Computed values

We ran r2SCAN+rVV10 on a Si DB (SiO2≡Si•) near the SiO2/strained Si0.75Ge0.25(110) interface (Si0.75Ge0.25 lattice-matched to Si) (1.4 Å into the amorphous SiO2 from interface 1, total charge 0, reaction: Si• + HF → Si-F + H) (remark: one path at one site in one model; not checked against measurements) and found that its ΔE‡ (forward) is 0.79 eV, its reverse activation energy is 1.73 eV and its reaction energy, ΔE is -0.95 eV. We ran scalar-relativistic Hartree-Fock on an isolated pair of neutral Te and Pb atoms (lowest electronic state found, head-on collision, by centre-of-mass energy) (remark: not checked against measurements) and found that its minimum interatomic separation R_min in a collision at 300 eV is 1.054 Å, its minimum interatomic separation R_min in a collision at 1000 eV is 0.789 Å and its minimum interatomic separation R_min in a collision at 3000 eV is 0.577 Å. When the product complex of the gas-phase protolysis Cu(hfac)(vtms) + HCl → Cu(vtms)Cl + Hhfac (singlet; Hhfac: hexafluoroacetylacetone (enol), hfac: hexafluoroacetylacetonate, vtms: vinyltrimethylsilane, SiC5H12) is calculated with ωB97X-D3(BJ), the length of the Cu–O bond that is cleaved in the reaction is 2.14 Å, the Cu–O Mayer BO (bond cleaved in the reaction) is 0.21, the length of the H–Cl bond that is cleaved in the reaction is 2.05 Å, the H–Cl Mayer BO (bond cleaved in the reaction) is 0.19, the copper–chlorine distance for the bond that the reaction forms is 2.19 Å and the bond order (Mayer) of the Cu–Cl bond formed on going from reactants to products is 0.70. When silicon atoms randomly occupying tungsten lattice sites in ditungsten nitride (space group I4_1/amd) (6.2 defects per 100 lattice sites, i.e. 9% of the W sublattice, static lattice, directionally averaged) is calculated with r2SCAN + Kubo-Greenwood on PBEsol geometries (remark: not checked against measurements; many defects may have changed form on relaxing), the residual resistivity ρ_0 is 118 μΩ cm and the ρ_res/c (c = defect concentration) is 19 μΩ cm per % of sites. When a free-standing 0.27 nm thick (11-20) film of Ru (space group P63/mmc) (2 atomic layers) is calculated with r2SCAN meta-GGA (remark: magnetic here, unlike the bulk, perhaps spuriously; functionals differ widely on its moments), the largest atomic moment, m_max is 0.32 Bohr magnetons and the net total of the atom-resolved magnetic moments (4-atom cell) is 1.28 Bohr magnetons. We ran r2SCAN meta-GGA on a peroxide O-O bond arising from self-trapping of holes (net charge +2) in low-density InGaZnO4 glass (ρ = 5.53 g·cm⁻³) (Fermi level at the conduction band minimum, against the perfect film) (remark: a learned potential made the glass; not checked against measurements, and a related check on crystals missed) and found that its standard deviation over sites at the top of the valence band of the formation energy (charge +2) is 0.35 eV. When CCF3/Ir(111) is calculated with rev-vdW-DF2, the net atoms-in-molecules (AIM) charge of the adsorbate is -0.47 e, the ΔΦ upon adsorption (1 adsorbate per 1.03 nm²) is 0.33 eV and the largest harmonic frequency of the adsorbed species is 1177 1/cm. We ran RPBE on rescaled rev-vdW-DF2 geometries on B absorbed interstitially just beneath the NiAl(110) surface with Al/Ni termination (B areal density 1.4 nm⁻², energetically preferred site in the top 2.15 Å of the solid) (remark: the same calculation in rev-vdW-DF2 missed its lab check on pure metals) and found that its ΔE_abs for BH3(g) → B(abs) + 3/2 H2(g) (negative if exothermic) is 0.61 eV and its energy with respect to surface-adsorbed B is 0.73 eV. When oxygen vacancy with incorporated sulfur near the interface between amorphous HfO2 and the amorphous In2O3 beneath it (at a depth of 0.6 Å in amorphous In2O3 from interface 1) is calculated with HISS (remark: one site in one model; shallow levels aren't counted; the passivant doesn't stay bonded at the defect; includes a wider rearrangement of the stack), the stable charge state at the a-In2O3 VBM is 4 e and the stable charge state with the Fermi level at the conduction band minimum of a-In2O3 is 0.00 e. We ran rev-vdW-DF2 on CH2CH(ads) → C2H2(ads) + H(ads) on the Mo(321) surface (remark: this method missed its lab check) and found that its transition-state energy relative to the adsorbed reactant is 0.26 eV. When the reaction O-H* + Ta(NMe2)5 → O-Ta(NMe2)4* + HNMe2 (Ta(NMe2)5 = pentakis(dimethylamido)tantalum) at a full inhibitor layer of (dimethylamino)trimethylsilane (bound by SiMe3(NMe2) + H* → SiC3H9* + C2H7N; 0.7 per nm²) on methylated amorphous SiO2 (a model of SiOCH), with 2.8 Si-CH3 and 1.4 OH per nm² (1.45 nm² cell, gas at 10 Pa) is calculated with transition-state theory on HSE06-D3(BJ)//r2SCAN+rVV10 (remark: not checked against measurements; one patch of a glass that a learned potential made; the slab may have a lower form; with estimated vibrations), the log₁₀ of the net reaction rate per surface site (s⁻¹) at 150 °C, side reactions ignored is -3.5, the log₁₀ of the net reaction rate per surface site (s⁻¹) at 250 °C, side reactions ignored is -3.2 and the log₁₀ of the net reaction rate per surface site (s⁻¹) at 350 °C, side reactions ignored is -3.0. When a threefold-coordinated Si atom with one dangling bond and three Si neighbours, near the interface between HfO2 and Si(001) (0.6 Å into the Si from interface 1, the upper (001) face of Si against HfO2, total charge 0, reaction: among the atoms of Si• + HF, a step that breaks Si-Si, Hf-F and O-H and forms Si-F, Si-H and O-Hf) is calculated with HISS (remark: one path at one site in one model; an end point may not be fully relaxed; the path dips below its end; not checked against measurements), the relative energy of the final state (zero: separated neutral dangling bond and HF gas molecule) is -0.93 eV.